Calculated properties

Ge(111), with one H on each top Ge atom, etch step (*Ge)GeF3 + HF(g) + NH3(g) → *GeH + GeF4(g) + NH3(g) (HF breaking the last Ge-Ge back bond, with NH3 as the proton's relay; once the site has reacted with 2 HF), 1.25 nm² cell / r2SCAN+rVV10 (remark: the saddle covers only a later part of the step) / change in the cell's outward dipole (at the transition state, from the surface before the step) 1.02 e Å / Hirshfeld charge of the reacting F atom (at the transition state) -0.17 e / Hirshfeld charge of the reacting N atom (at the transition state) -0.12 e
clean (11-20)-oriented GaN surface, reaction AsH3(g) → AsH2* + H* (dissociative adsorption; AsH2 goes to the Ga atom and H to the N atom) at two bonded surface atoms (bare Ga and bare N), 1.14 nm² cell / r2SCAN+rVV10 / change in the cell's outward dipole (at the transition state, from the surface before the step) -0.09 e Å / change in the cell's outward dipole (with the products adsorbed, from the surface before the step) -0.12 e Å
amorphous SiO2 with 4.1 F per nm², etch step (*O)3SiF + COF2(g) → (*O)2SiF2 + *OCOF (COF2 breaking the Si-O back bond), at the Si that starts bonded to F at 1.56, O at 1.61, O at 1.62 and O at 1.64 Å, whose 1.64 Å bond breaks, 1.45 nm² cell / r2SCAN+rVV10 (remark: one patch of a glass that a learned potential made; one site of one small amorphous model; the surface is metastable, as it has a lower form) / change in the cell's outward dipole (at the transition state, from the surface before the step) -0.13 e Å / change in the cell's outward dipole (with the products adsorbed, from the surface before the step) -0.03 e Å
(0001) surface of β-Si3N4 covered with NH2 (6.0 nm⁻²) and NH (6.0 nm⁻²), reaction N-H* + SnCl4 → N-SnCl3* + HCl (first ligand exchange), 1.50 nm² cell / r2SCAN+rVV10 / change in the cell's outward dipole (after the step, with any gaseous product gone, from the surface before the step) -0.63 e Å